DFT results

Within HSE06, rock-salt TlCl (Fm-3m) is found to have a calculated band gap E_g of 3.08 eV. In experiments on TlCl (Pm-3m), the band gap is 3.22 eV (indirect). Ca5Pd2 (C2/c) was studied in r2SCAN, where its E_form equals -0.48 eV/atom. Li3AuTe2 (No. 167) was studied in HSE06, where its calculated band gap E_g equals 2.59 eV. Within r2SCAN+rVV10, orthorhombic Sb2Se3 is found to have an average effective mass of the heavier carrier of 0.91 m_0. Within r2SCAN+rVV10, KCu4As (No. 63) is found to have a theoretical density of 6.06 g/cm^3, an E_compound − E_competing phases of 64 meV per atom, an E_coh of 3.55 eV/atom and a N(E_F) of 0.27 per eV per atom. CaAl2P2 (No. 194) (start: r²SCAN) was studied in G₀W₀@r2SCAN, where its minimum direct G0W0 band gap (r2SCAN starting point) equals 2.74 eV and its E_g,dir − E_g (G0W0 on r2SCAN) equals 1.50 eV. InReO4 (I41/a) was studied in HSE06, where its calculated smallest valence-to-conduction band separation at the same k-point equals 2.26 eV and its calculated band gap in the presence of spin-orbit coupling equals 2.16 eV. Within r2SCAN, BaAgO2 (No. 131) (no spin) is found to have a calculated band gap E_g of 0.00 eV. Within HSE06, KAcPo2 (No. 164) is found to have a calculated band gap E_g of 2.20 eV. Within an independent-particle absorption spectrum (r2SCAN+rVV10, shifted to HSE06's gap), CsZnAs (No. 64) is found to have an optical birefringence at 589 nm of 1.534, a n at 589 nm of 3.42 and a calculated absorption onset relative to the band gap of 0.10 eV. Within r2SCAN+rVV10, RbAg2Sc3Te6 (C2/m) is found to have a frequency of the softest optical mode at the Brillouin-zone center of -18 cm^-1 and a max. Gamma-point phonon frequency (incl. LO/TO splitting) of 264 cm^-1. Within r2SCAN+U, Li2MnWO6 (No. 146) is found to have a volume of 9.4 Å³ per atom.